DFT results

crystal & space group & case & method & calculated E_gap [eV] \\
\hline
MgTe₂Zn & P3m1 & under biaxial strain of +2% in the (0001) plane & LDA & 1.1 \\
CCdOSi & P3m1 & - & LDA & 0.0 \\
Ge₂Si₂TaTi₃ & Pmmm & uniaxial strain ∥ [010]: +3% & PBE & 0.0 \\
hafnium zirconate (HfZrO₄) & P4̄m2 & under biaxial strain of +2.4% in the (001) plane & HSE06+D3(BJ) & 5.5 \\